DFT results

In2GaP3 (Cm, monoclinic) | MACE-MPA-0 (machine-learned potential) (remark: without LO-TO splitting) | maximum zone-center phonon frequency (no LO-TO splitting) 339 1/cm
WC-type VN (P-6m2), +3% uniaxial strain along [1-100], other dimensions held | LDA (remark: without LO-TO splitting) | maximum zone-center phonon frequency (no LO-TO splitting) 603 1/cm
GaAl2As3 (Imm2) | PBEsol (remark: without LO-TO splitting) | maximum zone-center phonon frequency (no LO-TO splitting) 356 1/cm
GaBP2 (P3m1, trigonal), +1% (0001) biaxial strain | SevenNet-0 (machine-learned potential) (remark: without LO-TO splitting) | maximum zone-center phonon frequency (no LO-TO splitting) 599 1/cm
AuI (P42/ncm, tetragonal), +1.5% (001) biaxial strain | PBE+D3(BJ) (remark: without LO-TO splitting) | maximum zone-center phonon frequency (no LO-TO splitting) 199 1/cm
HgZn5Se3Te3 (P3m1, trigonal) | PET-OMAD-S+D3(BJ) (machine-learned potential) (remark: without LO-TO splitting) | maximum zone-center phonon frequency (no LO-TO splitting) 238 1/cm
Cu2SnGeO6 (R3, rhombohedral) | PET-OMat-S (machine-learned potential) (remark: without LO-TO splitting) | maximum zone-center phonon frequency (no LO-TO splitting) 626 1/cm
L10 NiFe, +3% (100) biaxial strain | EAM (force field) (remark: without LO-TO splitting) | maximum zone-center phonon frequency (no LO-TO splitting) 261 1/cm